First-principles data

At the a learned potential, quasi-harmonic to first order, on a structure that the potential relaxed and DFT didn't level, corundum (aluminum(III) oxide) shows an average linear thermal expansion coefficient at room temperature (machine-learning potential) of 5.3 ×10⁻⁶ K⁻¹, a MLIP-predicted mean CLTE, 300 K to 1000 K of 7.3 ×10⁻⁶ K⁻¹, a MLIP-predicted mode-averaged Gruneisen parameter at room temperature of 1.32, an αV KT (300 K, ML potential) of 4.04 MPa/K, a lattice thermal expansion coefficient (1/a)(da/dT) at room temperature with an ML potential of 5.0 ×10⁻⁶ K⁻¹ and a MLIP-predicted axial thermal expansion coefficient αb at room temperature of 5.0 ×10⁻⁶ K⁻¹. In the lab, it shows a linear thermal expansion coefficient of 8 10⁻⁶/K (dense ceramic), a Grüneisen parameter of 1.286 (α-Al2O3 (trigonal), single crystal, 298 K, from Hill average bulk modulus, ultrasonic pulse) and a linear thermal expansion coefficient of 8.1 10⁻⁶/K (trigonal, single crystal, in the basal plane, 293 to 1073 K). According to r2SCAN+rVV10, monoclinic Ir3BSb (P21/m, No. 11) has a mass per unit volume of 15.39 g cm⁻³, an E_compound − E_competing phases of 181 meV/atom, a cohesive energy of the solid of 6.44 eV/atom and an electronic DOS g(EF) of 0.41 per eV per atom. According to r2SCAN meta-GGA, tetragonal Co3Si (I4/mcm, No. 140) (remark: the magnetic order is undecided) has a net magnetization of 0.23 μ_B/atom. According to GW (G0W0 from HSE06), monoclinic Cd3Pt(OH)6F2 (C2/m, No. 12) has a computed VBM–CBM gap of 4.96 eV. At the HSE06 hybrid DFT level, rhombohedral CuAlMo2N4 (R-3m, No. 166) shows a computed minimum direct band gap of 2.00 eV. According to r2SCAN meta-GGA, tetragonal NaGaAl2As2Se2 (P-4m2, No. 115) has an atomic volume of 24.8 Å3/atom. At the HSE06 hybrid DFT level, hexagonal RbLa2C6O6N6Cl (P63/m, No. 176) shows a computed VBM–CBM gap of 5.94 eV. According to r2SCAN meta-GGA, orthorhombic Sc4ZrN2 (Immm, No. 71) has a maximum local moment m_max of 0.83 μB, a net magnetization of 0.00 T, a spin polarization ratio at the Fermi energy (absolute value) of 0.00 % and an energy change from FM to the most stable non-FM ordering of -11 meV per magnetic atom.